{"compound": "gas-phase reaction C6H5NH2 + cyclo[OSiH2OSiH2OSiH2OSiH2] → C6H5NHSiH2OSiH2OSiH2OSiH2OH", "system": "second reactant: a molecular model of a siloxane ring of four Si; surface modeled: silica", "method": "PBE0-D3(BJ)//ωB97X-D3(BJ)", "remark": "not checked against measurements", "enthalpy of the singlet transition state relative to the separated reactants at 298 K [kJ/mol]": 115.6}
{"compound": "gas-phase reaction OCHNCO → NHCO + CO", "method": "ωB97M(2)//PBE0-D3(BJ)", "remark": "the same calculation in ωB97M-V missed its lab check on main-group barriers", "single-step activation enthalpy at 298 K [kJ/mol]": 227.6}
{"compound": "gas-phase oxidative addition Ru(C2H5)Cp(CO) + SiH2Cl2 → RuH(SiHCl2)(C2H5)Cp(CO)", "method": "PBE0-D3(BJ)//ωB97X-D3(BJ)", "remark": "the same calculation in ωB97M-V missed its lab check on activation energies", "enthalpy of the singlet transition state relative to the separated reactants at 298 K [kJ/mol]": 38.1}
{"compound": "gas-phase reaction CH3CH(CH3)CHC(CH3)CH3 → Hdmpd + H2", "system": "Hdmpd: 2,4-dimethyl-1,3-pentadiene", "method": "ωB97M-V//PBE0-D3(BJ)", "remark": "this method missed its lab check on main-group barriers", "single-step activation enthalpy at 298 K [kJ/mol]": 274.0}
{"compound": "gas-phase reaction TaF4(NiPr2) → TaHF4 + iPrN=CMe2", "method": "ωB97M(2)//PBE0-D3(BJ)", "remark": "not checked against measurements; the saddle lies below the separated products", "single-step enthalpy barrier at 298 K [kJ/mol]": 169.6}
{"compound": "the gas-phase reaction SiMe3(NHiPr) → SiMe3(NH2) + propene", "method": "ωB97M(2)//PBE0-D3(BJ)", "remark": "not checked against measurements", "single-step enthalpy barrier at 298 K [kJ/mol]": 288.8}
{"compound": "gas-phase reaction SiH3(OH) → SiH2 + H2O", "method": "ωB97M(2)//PBE0-D3(BJ)", "remark": "not checked against measurements", "single-step enthalpy barrier at 298 K [kJ/mol]": 334.7}
{"compound": "the gas-phase reaction HF + SiH(OSiH3)3 → H2 + SiF(OSiH3)3", "system": "second reactant: a molecular model of a hydride; surface modeled: silica", "method": "ωB97M-V//ωB97X-D3(BJ)", "remark": "not checked against measurements", "enthalpy of the singlet transition state relative to the separated reactants at 298 K [kJ/mol]": 108.9}
{"compound": "the gas-phase abstraction HfI4 + SiH3 → HfI3 + SiH3I", "method": "ωB97M-V//ωB97X-D3(BJ)", "remark": "this method missed its lab check on activation energies; a lower saddle may exist; strong spin-orbit coupling is left out", "ΔH‡(298 K) relative to separated reactants on the doublet surface [kJ/mol]": 31.7}
{"compound": "gas-phase reaction Si(CH3)3(NHSi(CH3)3) + cyclo[OSiH2OSiH2] → Si(CH3)3(NHSiH2OSiH2OSi(CH3)3)", "system": "second reactant: a molecular model of a siloxane ring of two Si; surface modeled: silica", "method": "ωB97M-V//ωB97X-D3(BJ)", "remark": "not checked against measurements", "enthalpy of the singlet transition state relative to the separated reactants at 298 K [kJ/mol]": 39.1}
{"compound": "the gas-phase oxidative addition RhCp + H2O → RhHCp(OH)", "method": "ωB97M-V//ωB97X-D3(BJ)", "remark": "this method missed its lab check on activation energies", "activation enthalpy ΔH‡ at 298 K for the triplet pathway from isolated reactants [kJ/mol]": 56.3}
{"compound": "the gas-phase reaction HfCp(OiPr)3 → HfCp(OH)(OiPr)2 + propene", "method": "r²SCAN-D4//PBE0-D3(BJ)", "remark": "not checked against measurements", "single-step enthalpy barrier at 298 K [kJ/mol]": 241.1}